DFT results

Within HSE06, Pb in place of Ge or Si at the interface of Si0.5Ge0.5 on Si(110) (1.19×10¹⁴ per cm²) (remark: the alloy is an ordered stand-in) is found to have a substitutional impurity energy in the bulk of the silicon, referenced to the principal interfacial site of 0.01 eV, an E(Si site, 3rd atomic layer of Si) − E(main interface site) of 0.00 eV, an energy with respect to the main interfacial site when replacing Si in the first atomic layer of silicon of 0.00 eV and a dopant energy on the Si sublattice deep inside Si0.5Ge0.5, relative to the primary interface site of 0.02 eV.

the AlN/AlxGa1−xN (x = 0.625) interface on a (0001) AlN substrate was studied in HSE06 + SOC, where its conduction band offset E_c(Al0.625Ga0.375N) − E_c(AlN) equals -0.644 eV, its calculated band gap of AlN equals 5.636 eV and its calculated band gap of Al0.625Ga0.375N equals 4.692 eV.

rock-salt KH (100) with a cubic SrTiO3 (100) overlayer was studied in r2SCAN+rVV10 with HSE06 band edges, where its valence band offset E_v(SrTiO3) − E_v(KH) equals -0.66 eV and its conduction band offset E_c(SrTiO3) − E_c(KH) equals -1.83 eV.

P63mc MgTe(10-10) on P42/mnm MgF2(100) was studied in r2SCAN+rVV10, where its ideal work of separation (W_sep) equals 0.42 J/m², its minimum atom–atom distance between film and substrate equals 2.00 Å and its interface dipole (ID) equals 0.17 eV.

Within r2SCAN with HSE06 band edges, RuAl on a 4H-SiC (0001) substrate (remark: this method failed its lab check) is found to have a Schottky barrier Φ_n of 1.64 eV and a Schottky barrier Φ_p of 1.49 eV.

Within r2SCAN+rVV10 with HSE06 band edges, a cubic NiAl (110) contact to hexagonal InGaO3 (11-20) (remark: this method failed a lab check: a barrier's change between two metals on one substrate) is found to have a Schottky barrier Φ_n of -0.09 eV and a Schottky barrier Φ_p of 3.39 eV.

a β′-TaRu (101) contact to monoclinic Nb2O5 (100) was studied in r2SCAN+rVV10 with HSE06 band edges (remark: this method failed a lab check: a barrier's change between two metals on one substrate), where its Schottky barrier Φ_n equals 0.29 eV and its Schottky barrier Φ_p equals 3.82 eV.

Within r2SCAN+rVV10, Pm-3m YAg(100) on Pmc21 ScAlN2(010) [wurtzite (10-10)] is found to have a minimum atom–atom distance between film and substrate of 2.31 Å and an interface dipole (ID) of 1.60 eV.